Computed values

The band of the twist of CH2 bonded to C and Mo (mixed with the rock of CH3 bonded to C; one mode per cell) at the reacting site after the step O-MoCl4* + AlEt3 → O-MoEtCl3* + AlEt2Cl (earlier: MoCl5 binds at O-H and loses Cl as HCl) on SiO2(101) (α-cristobalite, 4.9 single silanols/nm²) (1.6 nm² cell) was studied in rev-vdW-DF2 (remark: such values missed their lab check in r2SCAN+rVV10; the product may have lower forms), where its harmonic vibrational frequency equals 867 cm⁻¹.